[r²SCAN on r²SCAN+rVV10 geometries] α-cristobalite SiO₂(101) with OSiMe3 and OH coverages of 2.4 and 2.4 nm⁻², Si atom (in C3H9Si; bonded to 3 C, and to O of the surface) of the adsorbed product of the step O-H* + SiMe3(NMe2) → O-SiMe3* + HNMe2, θ = 0.61 nm⁻² (remark: one of several forms of this termination; the product may have lower forms): ground-state q_Bader(Si) = 2.90 e, Bader atomic charge q(Si) in the core-hole final state, hole charge counted = 2.18 e, Bader electron gain ΔN of the adsorbate in response to core ionization (overestimates the transferred charge) = 0.23
[r²SCAN on r²SCAN+rVV10 geometries] clean Si(100)-p(2×2) with buckled dimers, surface Si atom (bonded to 3 Si, and to Si of the adsorbate; 0.3 Å below the adsorbate-free surface's top heavy atom) beside reacted SiH3Cl (split into SiH3 (on Si) and Cl (on Si)), θ = 0.85 nm⁻² (remark: other products may be lower): ground-state q_Bader(Si) = 0.07 e, Bader atomic charge q(Si) in the core-hole final state, hole charge counted = -1.49 e